With r2SCAN, we obtain for Ru (Fm-3m) (sheared along [11-2] on the (111) plane with hydrostatic pressure held at 8 GPa, remaining stresses relaxed, stress and strain referenced to the hydrostatically compressed crystal) (remark: past the first instability in r2SCAN) a shortest Ru–Ru bond length at peak stress among bonds present in the unstrained crystal of 2.6 Å and a longest Ru–Ru bond length at peak stress (bonds as defined in the unstrained crystal) of 2.95 Å.